Compound  Case  Theory  Remark  Result
reaction cyclo[CH2CH2CH2CHCH2CH2CHCH]* → cod* + H* on Al-terminated θ-CuAl2(001)  cod: 1,5-cyclooctadiene  harmonic transition-state theory on RPBE//rev-vdW-DF2  the surface itself rearranges  log10(k_1/s⁻¹), forward step, T = 200 °C 0.2; log10(k_1/s⁻¹), forward step, T = 300 °C 2.4; log10(k_1/s⁻¹), forward step, T = 400 °C 4.0; log10 of the reverse rate coefficient in s⁻¹ per surface site at 300 °C, for unit coverages of the reacting species 2.0
*CH3CH2CH2CH → *CH3CH2CH2C + *H on the Al/Rh-terminated RhAl(110) facet  -  harmonic transition-state theory on rev-vdW-DF2  this method missed its lab check on barriers  log10(k_1/s⁻¹), forward step, T = 200 °C 8.3; log10(k_1/s⁻¹), forward step, T = 300 °C 9.2; log10(k_1/s⁻¹), forward step, T = 400 °C 9.9; log10 of the reverse rate coefficient in s⁻¹ per surface site at 300 °C, for unit coverages of the reacting species 6.2
reaction CHC* + O* → C2* + OH* on the Cu(111) surface  -  harmonic transition-state theory on r²SCAN+rVV10//rev-vdW-DF2  the same calculation in rev-vdW-DF2 missed its lab check on barriers  log10 of the forward reaction rate per site in s⁻¹ at unit coverages and 200 °C 4.0; log10 of the forward reaction rate per site in s⁻¹ at unit coverages and 300 °C 5.6; log10 of the forward reaction rate per site in s⁻¹ at unit coverages and 400 °C 6.8; log10 of the reverse rate coefficient in s⁻¹ per surface site at 300 °C, for unit coverages of the reacting species 4.8
decomposition of adsorbed SiOC(CH3)(CHC(CH3)(O)) to adsorbed acetylacetonate and adsorbed atomic silicon on the (10-11) surface of ruthenium  acac: acetylacetonate  harmonic transition-state theory on optB88-vdW//rev-vdW-DF2  the same calculation in rev-vdW-DF2 missed its lab check on barriers  log10(k_1/s⁻¹), forward step, T = 200 °C 3.2; log10(k_1/s⁻¹), forward step, T = 300 °C 5.1; log10(k_1/s⁻¹), forward step, T = 400 °C 6.4; log10 of the reverse rate coefficient in s⁻¹ per surface site at 300 °C, for unit coverages of the reacting species 1.7
the reaction Sc(acac)2* → Sc(acac)* + acac* on Al/Sc-terminated Al3Sc(111)  acac: acetylacetonate  harmonic transition-state theory on RPBE//rev-vdW-DF2  an earlier saddle may be higher  log10(k_1/s⁻¹), forward step, T = 200 °C 13.0; log10(k_1/s⁻¹), forward step, T = 300 °C 13.1; log10(k_1/s⁻¹), forward step, T = 400 °C 13.1; log10 of the reverse rate coefficient in s⁻¹ per surface site at 300 °C, for unit coverages of the reacting species 9.1
reaction Ir(MeCp)(chd)* + O* → Ir(cyclo[CH2CHCHCHCHCH])(MeCp)* + OH* on Ir(111)  chd: 1,3-cyclohexadiene  harmonic transition-state theory on r²SCAN+rVV10//rev-vdW-DF2  the same calculation in rev-vdW-DF2 missed its lab check on barriers  log10 of the forward reaction rate per site in s⁻¹ at unit coverages and 200 °C -1.4; log10 of the forward reaction rate per site in s⁻¹ at unit coverages and 300 °C 1.3; log10 of the forward reaction rate per site in s⁻¹ at unit coverages and 400 °C 3.2; log10 of the reverse rate coefficient in s⁻¹ per surface site at 300 °C, for unit coverages of the reacting species -22.4
MoCl2* → MoCl* + Cl* on the Mo/N-terminated β-Mo2N(001) surface  -  harmonic transition-state theory on rev-vdW-DF2  this method missed its lab check on barriers  log10(k_1/s⁻¹), forward step, T = 200 °C 6.4; log10(k_1/s⁻¹), forward step, T = 300 °C 7.5; log10(k_1/s⁻¹), forward step, T = 400 °C 8.4; log10 of the reverse rate coefficient in s⁻¹ per surface site at 300 °C, for unit coverages of the reacting species 9.1
the reaction AlH(EtCp)* → AlH* + (EtCp)* on Al-terminated RuAl(100)  -  harmonic transition-state theory on r²SCAN+rVV10//rev-vdW-DF2  the same calculation in rev-vdW-DF2 missed its lab check on barriers; DFT didn't follow the whole path  log10(k_1/s⁻¹), forward step, T = 200 °C 6.2; log10(k_1/s⁻¹), forward step, T = 300 °C 7.3; log10(k_1/s⁻¹), forward step, T = 400 °C 8.1; log10 of the reverse rate coefficient in s⁻¹ per surface site at 300 °C, for unit coverages of the reacting species 9.1
step from cyclo[C(CHCH)CHCHCHCH]* and O* (initial state) to cyclo[C(CHC)CHCHCHCH]* and OH* (final state) on the Rh(111) facet  -  harmonic transition-state theory on rev-vdW-DF2  this method missed its lab check on barriers  log10 of the forward reaction rate per site in s⁻¹ at unit coverages and 200 °C 0.7; log10 of the forward reaction rate per site in s⁻¹ at unit coverages and 300 °C 3.0; log10 of the forward reaction rate per site in s⁻¹ at unit coverages and 400 °C 4.5; log10 of the reverse rate coefficient in s⁻¹ per surface site at 300 °C, for unit coverages of the reacting species 4.8
elementary step CH3CH(CH3)NC* + * → CH3CH(CH2)NC* + H* on Ni(111)  -  harmonic transition-state theory on r²SCAN+rVV10//rev-vdW-DF2  the same calculation in rev-vdW-DF2 missed its lab check on barriers  log10(k_1/s⁻¹), forward step, T = 200 °C 3.7; log10(k_1/s⁻¹), forward step, T = 300 °C 5.2; log10(k_1/s⁻¹), forward step, T = 400 °C 6.2; log10 of the reverse rate coefficient in s⁻¹ per surface site at 300 °C, for unit coverages of the reacting species 8.0
dissociation of adsorbed CH into C* and H* on Mo(321)  -  harmonic transition-state theory on optB88-vdW//rev-vdW-DF2  the same calculation in rev-vdW-DF2 missed its lab check on barriers  log10(k_1/s⁻¹), forward step, T = 200 °C 5.6; log10(k_1/s⁻¹), forward step, T = 300 °C 6.9; log10(k_1/s⁻¹), forward step, T = 400 °C 7.9; log10 of the reverse rate coefficient in s⁻¹ per surface site at 300 °C, for unit coverages of the reacting species 4.8
splitting of chemisorbed HCN into adsorbed CH and a nitrogen adatom on Si-terminated Mo3Si(110)  -  harmonic transition-state theory on optB88-vdW//rev-vdW-DF2  the same calculation in rev-vdW-DF2 missed its lab check on barriers  log10(k_1/s⁻¹), forward step, T = 200 °C 4.5; log10(k_1/s⁻¹), forward step, T = 300 °C 6.0; log10(k_1/s⁻¹), forward step, T = 400 °C 7.1; log10 of the reverse rate coefficient in s⁻¹ per surface site at 300 °C, for unit coverages of the reacting species 5.5; base-10 logarithm of the reactive sticking coefficient at 300 °C 0.0
the reaction CH2OH* → CH2* + OH* on Si-terminated Mo5Si3(110)  -  harmonic transition-state theory on optB88-vdW//rev-vdW-DF2  the same calculation in rev-vdW-DF2 missed its lab check on barriers  log10(k_1/s⁻¹), forward step, T = 200 °C 8.4; log10(k_1/s⁻¹), forward step, T = 300 °C 9.2; log10(k_1/s⁻¹), forward step, T = 400 °C 9.7; log10 of the reverse rate coefficient in s⁻¹ per surface site at 300 °C, for unit coverages of the reacting species -2.4
reaction Sc(acac)2* → Sc(acac)* + acac* on Sc/Si-terminated ScSi(010) (axes c < a < b)  acac: acetylacetonate  harmonic transition-state theory on optB88-vdW//rev-vdW-DF2  the same calculation in rev-vdW-DF2 missed its lab check on barriers; the program warned about an electronic state; only an estimate, as no saddle converged  log10(k_1/s⁻¹), forward step, T = 200 °C -8.8; log10(k_1/s⁻¹), forward step, T = 300 °C -5.0; log10(k_1/s⁻¹), forward step, T = 400 °C -2.3; log10 of the reverse rate coefficient in s⁻¹ per surface site at 300 °C, for unit coverages of the reacting species 11.5
reaction CoCp2* → Co(cyclo[CCHCHCHCH])(Cp)* + H* on Co/Si-terminated CoSi(100) precovered with 20.5 Co per nm²  1.56 nm² cell  harmonic transition-state theory on RPBE//rev-vdW-DF2  may include the slab's own magnetism; it may split as it lands; may be too fast, as any rise to the separated fragments isn't counted  log10(k_1/s⁻¹), forward step, T = 200 °C 3.7; log10(k_1/s⁻¹), forward step, T = 300 °C 5.4; log10(k_1/s⁻¹), forward step, T = 400 °C 6.5
reaction Ta(NH3)Cp(CO)2* → TaCp(CO)2* + NH3* on N-terminated ε-TaN(10-11)  -  harmonic transition-state theory on optB88-vdW//rev-vdW-DF2  the same calculation in rev-vdW-DF2 missed its lab check on barriers; a bond is so stretched that an adsorbate may be little more than its pieces; a pose with a barely broken bond is lower; the barrier may be far too high, as the path may not begin at the reactant's lowest pose; only an estimate, as no saddle converged  log10(k_1/s⁻¹), forward step, T = 200 °C 11.0; log10(k_1/s⁻¹), forward step, T = 300 °C 11.5; log10(k_1/s⁻¹), forward step, T = 400 °C 11.8
decomposition of surface-bound SiHF to SiF* and H* on Ru/Si-terminated CsCl-type RuSi (110)  -  harmonic transition-state theory on optB88-vdW//rev-vdW-DF2  the same calculation in rev-vdW-DF2 missed its lab check on barriers  log10(k_1/s⁻¹), forward step, T = 200 °C 5.7; log10(k_1/s⁻¹), forward step, T = 300 °C 7.0; log10(k_1/s⁻¹), forward step, T = 400 °C 7.9; log10 of the reverse rate coefficient in s⁻¹ per surface site at 300 °C, for unit coverages of the reacting species 7.2
CH3CH2CH2* ⟶ CH3CH2CH* + H* at the Al-terminated (110) facet of γ-phase TiAl  -  harmonic transition-state theory on rev-vdW-DF2  this method missed its lab check on barriers  log10(k_1/s⁻¹), forward step, T = 200 °C 6.8; log10(k_1/s⁻¹), forward step, T = 300 °C 7.7; log10(k_1/s⁻¹), forward step, T = 400 °C 8.4; log10 of the reverse rate coefficient in s⁻¹ per surface site at 300 °C, for unit coverages of the reacting species 2.5
surface reaction H2O(ads) + O(ads) → 2 OH(ads) on Al-terminated Al3Ta(110)  -  harmonic transition-state theory on rev-vdW-DF2  this method missed its lab check on barriers  log10 of the forward reaction rate per site in s⁻¹ at unit coverages and 200 °C 11.1; log10 of the forward reaction rate per site in s⁻¹ at unit coverages and 300 °C 11.2; log10 of the forward reaction rate per site in s⁻¹ at unit coverages and 400 °C 11.3; log10 of the reverse rate coefficient in s⁻¹ per surface site at 300 °C, for unit coverages of the reacting species 4.9
reaction Ti(CH3)Cp2* → Ti(CH3)(Cp)* + (Cp)* on Si-terminated C54-TiSi2(111)  -  harmonic transition-state theory on optB88-vdW//rev-vdW-DF2  the same calculation in rev-vdW-DF2 missed its lab check on barriers; a much lower path may exist; DFT didn't follow the whole path  log10(k_1/s⁻¹), forward step, T = 200 °C -1.8; log10(k_1/s⁻¹), forward step, T = 300 °C 0.8; log10(k_1/s⁻¹), forward step, T = 400 °C 2.6
the reaction SiClOC(CH3)(CHC(CH3)(O))* → SiOC(CH3)(CHC(CH3)(O))* + Cl* on Si-terminated MnP-type RhSi(011) (axes b < a < c)  -  harmonic transition-state theory on rev-vdW-DF2  this method missed its lab check on barriers  log10(k_1/s⁻¹), forward step, T = 200 °C 7.9; log10(k_1/s⁻¹), forward step, T = 300 °C 8.7; log10(k_1/s⁻¹), forward step, T = 400 °C 9.3; log10 of the reverse rate coefficient in s⁻¹ per surface site at 300 °C, for unit coverages of the reacting species 12.1
transfer of one H atom from adsorbed cyclo[C(CHCH3)CCCHCH] to the surface, giving cyclo[C(CHCH2)CCCHCH]*, on the silicon-terminated (111) facet of NiSi2  -  harmonic transition-state theory on optB88-vdW//rev-vdW-DF2  the same calculation in rev-vdW-DF2 missed its lab check on barriers  log10(k_1/s⁻¹), forward step, T = 200 °C 3.9; log10(k_1/s⁻¹), forward step, T = 300 °C 5.7; log10(k_1/s⁻¹), forward step, T = 400 °C 6.9; log10 of the reverse rate coefficient in s⁻¹ per surface site at 300 °C, for unit coverages of the reacting species 7.4
elementary step W(CH3)6* + * → W(CH2)(CH3)5* + H* on W(110)  -  harmonic transition-state theory on rev-vdW-DF2  this method missed its lab check on barriers; a reactant or product has no intact minimum  log10(k_1/s⁻¹), forward step, T = 200 °C 9.3; log10(k_1/s⁻¹), forward step, T = 300 °C 9.9; log10(k_1/s⁻¹), forward step, T = 400 °C 10.2; base-10 logarithm of the reactive sticking coefficient at 300 °C -0.1
the reaction NiCl* + H* → Ni* + HCl* on Ni-terminated δ-Ni2Si(100) (axes b < a < c)  -  harmonic transition-state theory on RPBE//rev-vdW-DF2  the saddle is mainly another motion than the bond's breaking  log10 of the forward reaction rate per site in s⁻¹ at unit coverages and 200 °C 2.1; log10 of the forward reaction rate per site in s⁻¹ at unit coverages and 300 °C 4.2; log10 of the forward reaction rate per site in s⁻¹ at unit coverages and 400 °C 5.6; log10 of the reverse rate coefficient in s⁻¹ per surface site at 300 °C, for unit coverages of the reacting species 12.2
*CNH2 → *CNH + *H on the Al/Ir-terminated IrAl(110) facet  -  harmonic transition-state theory on optB88-vdW//rev-vdW-DF2  the same calculation in rev-vdW-DF2 missed its lab check on barriers  log10(k_1/s⁻¹), forward step, T = 200 °C 1.2; log10(k_1/s⁻¹), forward step, T = 300 °C 3.3; log10(k_1/s⁻¹), forward step, T = 400 °C 4.7; log10 of the reverse rate coefficient in s⁻¹ per surface site at 300 °C, for unit coverages of the reacting species -1.2
reaction Ti(NH2)CpCl3* → TiCp(NH)Cl3* + H* on N/Ti-terminated TiN(100)  -  harmonic transition-state theory on r²SCAN+rVV10//rev-vdW-DF2  the same calculation in rev-vdW-DF2 missed its lab check on barriers  log10(k_1/s⁻¹), forward step, T = 200 °C -2.5; log10(k_1/s⁻¹), forward step, T = 300 °C 0.1; log10(k_1/s⁻¹), forward step, T = 400 °C 2.0; log10 of the reverse rate coefficient in s⁻¹ per surface site at 300 °C, for unit coverages of the reacting species 5.5
dissociation of adsorbed WO2I2 into WO2I* and I* on Si-terminated t-WSi2(112) (tetragonal)  -  harmonic transition-state theory on r²SCAN+rVV10//rev-vdW-DF2  the same calculation in rev-vdW-DF2 missed its lab check on barriers; the surface itself rearranges; the saddle is mainly another motion than the bond's breaking  log10(k_1/s⁻¹), forward step, T = 200 °C 12.6; log10(k_1/s⁻¹), forward step, T = 300 °C 12.6; log10(k_1/s⁻¹), forward step, T = 400 °C 12.5
SiBrN(CH3)2* dissociation into N(CH3)2* + SiBr* on the silicon-terminated (210) surface of TiSi (b < c < a setting)  -  harmonic transition-state theory on r²SCAN+rVV10//rev-vdW-DF2  the same calculation in rev-vdW-DF2 missed its lab check on barriers  log10(k_1/s⁻¹), forward step, T = 200 °C 2.7; log10(k_1/s⁻¹), forward step, T = 300 °C 4.7; log10(k_1/s⁻¹), forward step, T = 400 °C 6.0; log10 of the reverse rate coefficient in s⁻¹ per surface site at 300 °C, for unit coverages of the reacting species 9.7
reaction chain-C6* → CCCC* + C2* on Si-terminated tetragonal MoSi2(112)  chain-C6: a chain of bare carbon atoms  harmonic transition-state theory on RPBE//rev-vdW-DF2  -  log10(k_1/s⁻¹), forward step, T = 200 °C -9.7; log10(k_1/s⁻¹), forward step, T = 300 °C -5.5; log10(k_1/s⁻¹), forward step, T = 400 °C -2.5; log10 of the reverse rate coefficient in s⁻¹ per surface site at 300 °C, for unit coverages of the reacting species 3.3
*CH3 → *CH2 + *H on the Al/Co-terminated CoAl(110) facet  -  harmonic transition-state theory on r²SCAN+rVV10//rev-vdW-DF2  the same calculation in rev-vdW-DF2 missed its lab check on barriers; the slab's lower magnetic state isn't used  log10(k_1/s⁻¹), forward step, T = 200 °C 9.5; log10(k_1/s⁻¹), forward step, T = 300 °C 10.2; log10(k_1/s⁻¹), forward step, T = 400 °C 10.6; log10 of the reverse rate coefficient in s⁻¹ per surface site at 300 °C, for unit coverages of the reacting species 6.8
elementary step H2O* + * → OH* + H* on Co(0001)  -  harmonic transition-state theory on r²SCAN+rVV10//rev-vdW-DF2  the same calculation in rev-vdW-DF2 missed its lab check on barriers  log10(k_1/s⁻¹), forward step, T = 200 °C 5.1; log10(k_1/s⁻¹), forward step, T = 300 °C 6.3; log10(k_1/s⁻¹), forward step, T = 400 °C 7.2; log10 of the reverse rate coefficient in s⁻¹ per surface site at 300 °C, for unit coverages of the reacting species -1.5; base-10 logarithm of the reactive sticking coefficient at 300 °C -4.1
splitting of chemisorbed SiBrCl3 into adsorbed SiBrCl2 and a chlorine adatom on Si-terminated TaSi2(10-12)  -  harmonic transition-state theory on rev-vdW-DF2  this method missed its lab check on barriers  log10(k_1/s⁻¹), forward step, T = 200 °C 7.6; log10(k_1/s⁻¹), forward step, T = 300 °C 8.4; log10(k_1/s⁻¹), forward step, T = 400 °C 9.0; log10 of the reverse rate coefficient in s⁻¹ per surface site at 300 °C, for unit coverages of the reacting species -1.9; base-10 logarithm of the reactive sticking coefficient at 300 °C -4.7